Simulation summary

At the r2SCAN+rVV10 level, a bilayer of GaSe-type Ga2SSe (S-Ga-Ga-Se from the bottom) on GaS sliding from AbbA BccB to AbbA CaaC stacking (bottom-up stacking notation, uppercase anions, strained into a commensurate 1×1 cell) (remark: not checked against measurements) shows a lattice constant of 3.618 Å, a biaxial strain of the GaS layer of 1.18 %, a biaxial strain of the GaSe-type Ga2SSe (S-Ga-Ga-Se from the bottom) layer of -1.25 %, a magnitude of the electrostatic potential step across a lone GaSe-type Ga2SSe layer on this lattice of 0.214 V, a change in the electrostatic potential step (vacuum above minus below) of 14.8 mV and a switchable 2D polarization (half the magnitude of the change in the vertical dipole per area) of 0.065 pC/m.
According to harmonic transition-state theory on r2SCAN+rVV10//rev-vdW-DF2, RhCl(PF3)2(ads) → RhCl(PF3)(ads) + PF3(ads) on H-covered Rh(111), initial H coverage 12.7 atoms nm⁻² (A = 1.57 nm²) (remark: the same calculation in rev-vdW-DF2 missed its lab check on clean surfaces' barriers; the barrier may be too high, as the path starts above the reactants' lowest state; the slab's lower magnetic state isn't used; may be too fast, as any rise to the separated fragments isn't counted) has a log10 of the forward rate constant in s⁻¹ (200 °C) of 6.3, a log10 of the forward rate constant in s⁻¹ (300 °C) of 7.3, a log10 of the forward rate constant in s⁻¹ (400 °C) of 8.0 and a log10 of the reaction probability per collision from the gas (300 °C, if the layer doesn't block it) of 0.0.
According to r2SCAN, an O atom (bonded to 2 In and 1 Ga; 2.80 Å from the defect) at an O vacancy (charge 0; the missing O was bonded to 3 In; nearest metals In at 1.7 Å, In at 2.0 Å, In at 2.3 Å, Ga at 3.0 Å and Ga at 3.5 Å) in amorphous InGaZnO_x (In/Ga/Zn molar ratio 3/2/1) (remark: not checked against measurements; a learned potential made the glass; with the core hole its sign may differ) has an initial-state O 1s binding-energy shift (relative to its element's mean in the defect-free film) of 0.20 eV and an initial-state O 1s binding-energy shift (relative to the same atom without the defect) of 0.22 eV.
According to DD-r2SCAN, an O self-interstitial adjacent to H in an interstitial position in baddeleyite-type HfO2 (M_tot = 0 μ_B at q = +1, M_tot = 1 μ_B at q = 0, metastable state at q = 0) (remark: one charge is never the lowest (negative U)) has a transition level above valence band (+1/0) of 2.89 eV and a transition level below conduction band (+1/0) of 3.69 eV.
According to TASK on r2SCAN geometries, anatase-phase TiO2 (space group I41/amd) with 6.25% of the Ti atoms replaced by Ta (1.8×10²¹ cm⁻³) (regularly spaced neutral dopants, constrained to the pristine r2SCAN cell, no SO coupling) (remark: the same calculation in HSE06 missed its lab check) has a Fermi level above the valence band edge of 3.608 eV, an optical effective mass of the electrons of 1.12 m_e and a unscreened plasma energy of 1.50 eV.
At the HSE06 on r2SCAN geometries level, a Zn atom (bonded to 4 O; 4.00 Å from the defect) at an O vacancy (charge +2; the missing O was bonded to 2 In and 2 Zn; nearest metals In at 2.4 Å, In at 2.7 Å, Zn at 2.7 Å, Zn at 2.7 Å and Zn at 2.7 Å) in amorphous oxide of In and Zn in the atomic ratio 1:1 (remark: such values missed their lab check; a learned potential made the glass) shows a quadrupole coupling C_Q of ⁶⁷Zn of 20.3 MHz.
At the optB88-vdW//rev-vdW-DF2 level, the reaction BH3* + Cl* → BH2* + HCl* on Ir(111) precovered with 7.8 Cl per nm² (1.03 nm² cell) (remark: the same calculation in rev-vdW-DF2 missed its lab check on clean surfaces' barriers; the layer rearranges into a higher form than its reference, and a lower one may exist; the search may have missed a lower arrangement of the layer; further bonds break past the saddle) shows an activation barrier from the separately adsorbed reactants of 0.94 eV.
According to TASK, an O vacancy with 2 N in place of 2 O beside it near the interface of HfO2 on Si(001) (0.3 Å deep in a-HfO2 from interface 1 (top (001) surface of Si)) (remark: one site in one model; a metastable level in HSE06; includes a wider rearrangement of the stack; its rebonding leaves an atom further out short of a bond; the same calculation in HSE06 missed its lab check) has a transition level above valence band of Si (-1/-2) of 0.66 eV.
According to HSE06, F_Se in free-standing puckered monolayer GeSe (remark: such sites, shapes and spins missed their lab check) has a net spin moment (charge +1) of 0.0 μB, a distance from the F atom to its nearest neighbour, Ge (charge +1) of 1.99 Å, a Bader charge of the F atom (charge +1) of -0.80 e, a net spin moment (charge 0) of 1 μB, a distance from the F atom to its nearest neighbour, Ge (charge 0) of 1.81 Å and a Bader charge of the F atom (charge 0) of -0.79 e.
According to G0W0@ωB97X-D3(BJ)//ωB97X-D3(BJ), gaseous SiF2(SH) (name: difluoro(sulfanyl)silicon) (remark: not checked against measurements) has a binding energy of occupied level 13 (counted from the highest, with levels of like energy grouped) of 17.8 eV, a binding energy of occupied level 14 (counted from the highest, with levels of like energy grouped) of 19.5 eV, a binding energy of occupied level 15 (counted from the highest, with levels of like energy grouped) of 23.6 eV and a binding energy of occupied level 16 (counted from the highest, with levels of like energy grouped) of 37.7 eV.
At the r2SCAN on HSE06 geometries level, Au substituting for Mg in MgO (space group Fm-3m) (charge +2, spin 1/2, about D4h symmetry) shows a net spin on all the Au atoms of 0.38 electrons, a net spin on all the Mg atoms of 0.01 electrons and a net spin on all the O atoms of 0.61 electrons.
According to PBEsol on HSE06 geometries, Si substituting for Zr adjacent to Mg substituting for Zr in monoclinic ZrO2 (charge -1, spin 1/2, about C1 symmetry, nucleus: Zr with 7 O at 2.04 to 2.30 Å, 2.15 Å from the atom with the most spin) (remark: this charge is never the stable one; the isotropic part is numerically unsure by about 3 MHz; the isotropic part lacks core polarization) has an isotropic ⁹¹Zr hyperfine coupling a of 6.99 MHz.
At the PBEsol on r2SCAN geometries level, Ta impurity in ScAl (space group Pm-3m) (chemical potentials bounded by the elemental phases or spontaneous vacancy formation, competing compounds not considered) (remark: the same calculation in r2SCAN missed its lab check; this route is in doubt) shows an equilibrium activation energy of diffusion by Al vacancies, from its most stable site (Sc-rich) of 3.45 eV and an equilibrium activation energy of diffusion by Al vacancies, from its most stable site (Al-rich) of 4.61 eV.
According to optB86b-vdW on r2SCAN geometries, vacancy-assisted Pd migration in RuTi (space group Pm-3m) (on the Ti sublattice, in a pair with one Ti vacancy) (remark: not checked against measurements; an upper bound; activation energies built on it missed their lab check) has a migration barrier (in all three dimensions) of 2.55 eV and a top of the highest hop in which the guest moves (above the lowest guest-vacancy pair) of 2.55 eV.
According to LDA, rock salt AlN with As on 2.08% of the anion sites (fully relaxed Al48N47As supercell) (remark: not checked against measurements) has a lattice constant a of 4.044 Å.
At the r2SCAN on HSE06 geometries level, Zn substituting for La in hexagonal La2O3 (charge +2, spin 3/2, about C3v symmetry, nucleus: La with 7 O at 2.30 to 2.70 Å, 2.7 Å from the atom with the most spin, mean of 3 alike) (remark: a lower, rearranged state exists; the ground state is unsure) shows a net spin on the atom (in its Voronoi cell) of 0.011 electrons.
At the HSE06 level, Te on Si's site next to a vacancy of Si in diamond cubic Si (space group Fd-3m) (charge 0, spin 1, about C3v symmetry, nucleus: Si with 3 Si at 2.35 to 2.37 Å, with the most spin, mean of 3 alike) (remark: the ground state is unsure; the isotropic part lacks core polarization) shows a principal ²⁹Si hyperfine value (smallest in size) of -184 MHz, a principal ²⁹Si hyperfine value (middle in size) of -185 MHz and a principal ²⁹Si hyperfine value (largest in size) of -240 MHz.
At the RPBE on rescaled r2SCAN geometries level, He in an interstitial position in W (space group Pm-3n) (He partial pressure 1 bar, compound phases not considered) (remark: not checked against measurements) shows a log10 of the solubility in He atoms per host atom (100 °C) of -84.7, a log10 of the solubility in He atoms per host atom (400 °C) of -49.4 and a log10 of the solubility in He atoms per host atom (800 °C) of -33.0.
At the HSE06 level, F on O's site in amorphous In-Ga oxide (In:Ga = 1:5) (at an O site originally bonded to Ga at 1.84 Å, Ga at 1.90 Å, Ga at 1.98 Å) (remark: a learned potential made the glass; not checked against measurements; one site in one model; one of its charges may have a lower form; in a larger cell the conduction band may take its electrons) shows a transition level below conduction band (+1/-1) of -0.79 eV.
According to r2SCAN+rVV10//rev-vdW-DF2, *Hf(NH)I3 → *Hf(NH)I2 + *I on the Hf/N-terminated HfN(100) facet (remark: this method puts whole depositions too far uphill) has a reaction energy (each species adsorbed separately) of 0.36 eV.
At the transition-state theory with Eckart tunneling on ωB97M-V//ωB97X-D3(BJ) level, the gas-phase reaction CoCp(CO)2 + Si(OCH3)(OSiH3)3 → Co(CH3O)(CO)2 + Si(OSiH3)3(cyclo[CHCHCHCHCH]) (second reactant: a molecular model of a methoxy group; surface modeled: silica) (remark: not checked against measurements; a lower saddle may exist; needs a change of spin, so may be far slower; another path, which needs no crossing of spins, may set the rate) shows a log10 of the reaction probability per collision (100 °C, triplet path, high-pressure limit) of -29.2, a log10 of the reaction probability per collision (200 °C, triplet path, high-pressure limit) of -23.5, a log10 of the reaction probability per collision (300 °C, triplet path, high-pressure limit) of -20.6 and a log10 of the reaction probability per collision (400 °C, triplet path, high-pressure limit) of -18.6.
At the HSE06 level, a vacant Si site near the boundary between Al2O3 and a Si(001) substrate (4.6 Å into the Si from interface 2, the lower (001) face of Si against Al2O3, at a site bonded to 4 Si) (remark: one site in one model; a metastable level; a nearby site is lower; a lower state of another sort isn't counted; not converged with the cell's size; this method missed its lab check) shows a transition level above valence band of Si (0/-2) of 0.82 eV.
At the r2SCAN+rVV10//rev-vdW-DF2 level, the reaction Zr(CH3O)(MeCp)2(CH3)* → Zr(CH3O)(MeCp)2* + CH3* on Al-terminated D023-ZrAl3(110) (remark: this method puts whole depositions too far uphill) shows a reaction energy (each species adsorbed separately) of -0.66 eV.
According to PBE0-D3(BJ) on r2SCAN+rVV10 geometries, the reaction Si-O + H2S → Si-SH + H-O of one molecule with one Si-O bond in non-crystalline SiOCN with 11 atom % H (represented by Si40O40N18C10H14) (single typical site: bond length 1.62 Å, Si under attack with 3 O and 1 N neighbors, departing O with 2 Si neighbors and a bond angle of 120°) (remark: not checked against measurements; the glass is a bond-switching model) has an energy of the molecule beside the bond before it reacts (relative to the free gas and the empty glass) of -0.47 eV.
According to r2SCAN, a vacancy on the O sublattice adjacent to a vacancy on the O sublattice in α-quartz SiO2 (M_tot = 0 μ_B at q = 0, M_tot = 1 μ_B at q = -1, metastable state at q = 0) (remark: such values missed their lab check) has a relaxation energy (charge 0, from the geometry of charge -1) of 1.28 eV, a Huang Rhys factor (charge 0, from the geometry of charge -1) of 43, an effective phonon energy (charge 0, along the 0/-1 configuration coordinate) of 24 meV, an effective phonon energy (charge -1, along the 0/-1 configuration coordinate) of 26 meV and an emission width at 0 K (hole capture at charge -1) of 0.59 eV.
At the LAK on r2SCAN geometries level, a Zn atom (bonded to 4 O; 2.72 Å from the defect) at an O vacancy (charge 0; the missing O was bonded to 2 In and 2 Zn; nearest metals In at 1.2 Å, Zn at 2.0 Å, In at 2.5 Å, Zn at 2.7 Å and Zn at 3.6 Å) in amorphous oxide of In and Zn in the atomic ratio 1:5 (remark: such values missed their lab check; a learned potential made the glass) shows a quadrupole coupling C_Q of ⁶⁷Zn of -23.7 MHz.
At the HSE06 on r2SCAN geometries level, a Ga atom (bonded to 4 O; 3.38 Å from the defect) at interstitial H (charge -1; as H on metal; nearest metals Ga at 1.5 Å, Ga at 2.5 Å, Ga at 2.7 Å, In at 2.9 Å and In at 3.2 Å) in amorphous InGaZnO_x (In/Ga/Zn molar ratio 2/3/1) (remark: such values missed their lab check; a learned potential made the glass; usually not the lowest form at this charge) shows a quadrupole coupling C_Q of ⁷¹Ga of 21.3 MHz.
According to ωB97M-V/SMD//B3LYP-D4 with 12 explicit outer waters plus a DLPNO-CCSD(T) correction found without them, the 2-electron, 2-H⁺ reduction of [GeF2(OH)2(H2O)2] to [GeF2(H2O)] in water with release of 3 H2O (remark: the method's mean absolute error on like measurements is 0.08 V) has a standard reduction potential vs SHE of -0.02 V.
According to r2SCAN, tetragonal (P42/nmc) Hf0.5Zr0.5O2 co-doped with 6.25 at.% Si and 6.25 at.% Ce (cation basis) (fully relaxed, single Hf14Zr14Si2Ce2O64 SQS) (remark: not checked against measurements; the tetragonal cell is distorted, and is tetragonal only on average; the cell is held, and may deform if free) has a mean optical permittivity of 4.90.
According to RPBE on rescaled r2SCAN geometries, a freestanding 1.1 nm (100) film of CuAl2 (space group I4/mcm) (11-layer slab, Al-terminated on both sides, outermost Al–Al interlayer spacing 1.09 Å before relaxation, ordered N adlayer on the top surface at 3.5 atoms/nm², transport along [010] at 300 K) (remark: not checked against measurements; partly reconstructed from the ideal cut) has a ballistic conductance per width (Fermi level shifted by -0.2 eV) of 8.28 G₀/nm, a ballistic conductance per width (Fermi level shifted by -0.1 eV) of 8.41 G₀/nm, a ballistic conductance per width (Fermi level shifted by +0.1 eV) of 7.80 G₀/nm and a ballistic conductance per width (Fermi level shifted by +0.2 eV) of 7.62 G₀/nm.
At the rev-vdW-DF2 level, MoO2I on (110)-oriented tetragonal MoSi2 with a mixed Mo/Si terminating layer (remark: this method missed its lab check on binding energies) shows a harmonic free energy of adsorption at 10 Pa (200 °C) of -3.43 eV, a harmonic free energy of adsorption at 10 Pa (300 °C) of -3.13 eV and a harmonic free energy of adsorption at 10 Pa (400 °C) of -2.84 eV.
According to r2SCAN+rVV10, Sb_4 cluster on the clean GaAs(110) surface (unreacted adsorbed state) (remark: this method missed its lab check) has an energy of the heaped or upright form less the flat-lying form of 0.75 eV.